DFT results

| formula | space group | system | method | remark | result |
|---|---|---|---|---|---|
| rock-salt ScP | Fm-3m | holes | r2SCAN+SOC | The undoped crystal's own electrons and holes change the coefficient by 10 μV/K or more up to 10²¹ per cm³ at 300 K, up to 10²¹ at 600 K and up to 10²¹ at 900 K, and the second set's often at heavier doping and lower temperature too. Those values, of which some even have their sign reversed, hang on the overlap, and on giving electrons and holes the same relaxation time. r2SCAN can close a real gap. HSE06 gives these bands no gap | highest power factor over relaxation time (900 K) 0.0080 ×10¹⁰ W/(m K² s) |
| BaP | P6̄2m | calculated at 300 K | r2SCAN+rVV10 | - | lattice thermal conductivity (a) 2.5 W/(m K); lattice thermal conductivity (b) 2.5 W/(m K); lattice thermal conductivity (c) 2.6 W/(m K) |
| AgSnSbS₄ | Imma | negative charge carriers (e⁻) | r2SCAN+SOC | The undoped crystal's own electrons and holes change the coefficient by 10 μV/K or more up to 10¹⁹ per cm³ at 300 K, up to 10²⁰ at 600 K and up to 10²⁰ at 900 K, and the second set's often at heavier doping and lower temperature too. Those values hang on the gap, and on giving electrons and holes the same relaxation time. r2SCAN usually makes a gap too narrow. HSE06 gives these bands a gap of 0.43 eV | highest power factor over relaxation time (300 K) 3.9 ×10¹⁰ W/(m K² s); highest power factor over relaxation time (600 K) 12 ×10¹⁰ W/(m K² s); highest power factor over relaxation time (900 K) 21 ×10¹⁰ W/(m K² s) |
| Pb₂(SeO₄)F₂ | C2/c | - | r²SCAN | - | strongest infrared line 791 cm-1; strongest infrared line's intensity 773 km/mol; total infrared intensity 4615 km/mol; highest polar longitudinal frequency 900 cm-1 |